Simulation summary

[LDA+U+SOC] orthorhombic CeAuOS (Cmme): mean density of states in a window of roughly ±0.2 eV centred on EF = 1.915 states/eV per atom, largest local spin magnetic moment μ_spin = 0.593 μ_B, maximum absolute m_orb over all atomic sites = 0.675 μ_B
[SCAN+rVV10] hexagonal Hf4C2AsS (P-6m2): mean density of states in a window of roughly ±0.2 eV centred on EF = 0.323 states/eV per atom
[PBEsol] tetragonal Ru2Al3 (I4/mmm) (remark: doubtful: the average over energy may be far from the value at the Fermi level itself, and can even change the other way): mean density of states in a window of roughly ±0.2 eV centred on EF = 0.266 states/eV per atom
[LDA] tetragonal Fe3Au2 (P4/mmm): mean density of states in a window of roughly ±0.2 eV centred on EF = 1.034 states/eV per atom, electron spin polarization in an energy window around EF = -59.92 %, largest local spin magnetic moment μ_spin = 2.828 μ_B
[v2-sregTM] Nb2TiMo (P4/mmm), +1% uniaxial strain along [001], other dimensions held: mean density of states in a window of roughly ±0.2 eV centred on EF = 1.336 states/eV per atom, average vF = 3.799 10⁵ m/s
[BEEF-vdW] cubic UNi4Al (F-43m), (001) biaxial strain, ε = +1%: mean density of states in a window of roughly ±0.2 eV centred on EF = 1.701 states/eV per atom, strain-induced change in total energy = 1.587 meV per atom, half-trace of the in-plane stress tensor (compression negative) = 1.859 GPa
[vdW-DF3-opt1] Sr2SnSb2 (Immm): mean density of states in a window of roughly ±0.2 eV centred on EF = 0.385 states/eV per atom
[r2SCAN+rVV10] monoclinic HfZrMoN2 (Cm): mean density of states in a window of roughly ±0.2 eV centred on EF = 0.250 states/eV per atom
[HSE06] orthorhombic CaPdAu (Imma): mean density of states in a window of roughly ±0.2 eV centred on EF = 0.238 states/eV per atom
[HSE06] orthorhombic Pt5Ag3 (Amm2), +1% (001) biaxial strain, out-of-plane dimension fixed: mean density of states in a window of roughly ±0.2 eV centred on EF = 0.584 states/eV per atom
[r2SCAN+D3(BJ)] rhombohedral Bi3S4 (R-3m), (0001) biaxial strain, ε = -0.8%: mean density of states in a window of roughly ±0.2 eV centred on EF = 0.336 states/eV per atom, strain-induced change in total energy = 1.218 meV per atom, half-trace of the in-plane stress tensor (compression negative) = -0.749 GPa
[r2SCAN] tetragonal Sc2PdSb3 (P-4m2), (001) biaxial strain, ε = +0.75%: mean density of states in a window of roughly ±0.2 eV centred on EF = 0.598 states/eV per atom, strain-induced change in total energy = 1.232 meV per atom, half-trace of the in-plane stress tensor (compression negative) = 1.054 GPa
[r2SCAN] BaRu2AsP (I4mm): mean density of states in a window of roughly ±0.2 eV centred on EF = 0.338 states/eV per atom, shear modulus (VRH average) = 47.20 GPa, VRH Young's modulus = 120.7 GPa, C11 = 191.3 GPa, C12 = 81.95 GPa, C13 = 57.25 GPa
[PBEsol] orthorhombic VPd2 (Immm), (010) biaxial strain, ε = -1%: mean density of states in a window of roughly ±0.2 eV centred on EF = 0.791 states/eV per atom, average vF = 4.218 10⁵ m/s, strain-induced change in total energy = 1.762 meV per atom, half-trace of the in-plane stress tensor (compression negative) = -2.305 GPa
[HSE06] monoclinic FePd4Mn4 (C2/m) (remark: not the ground state): mean density of states in a window of roughly ±0.2 eV centred on EF = 0.326 states/eV per atom, electron spin polarization in an energy window around EF = -27.24 %, largest local spin magnetic moment μ_spin = 4.283 μ_B
[LDA] rhombohedral PdPbI6 (R-3m), (0001) biaxial strain, ε = +1.5% (remark: doubtful: the average over energy may be far from the value at the Fermi level itself, and can even change the other way): mean density of states in a window of roughly ±0.2 eV centred on EF = 0.594 states/eV per atom